hexagonal sodium antimonide [P6₃/mmc, hexagonal] by PET-OMAD-S (machine-learned potential) → G_VRH 12.78 GPa, VRH Young's modulus 31.46 GPa, single-crystal elastic constant C11 41.84 GPa, single-crystal elastic constant C12 13.82 GPa, single-crystal elastic constant C13 4.66 GPa, single-crystal elastic constant C33 45.71 GPa
NaIn₂GaCl₄ [P2/m, monoclinic] by PBEsol → G_VRH 7.66 GPa, VRH Young's modulus 20.75 GPa, ν (Hill average) 0.354, polycrystalline longitudinal sound velocity 3.099 km/s, transverse wave speed c_T in a polycrystalline solid 1.472 km/s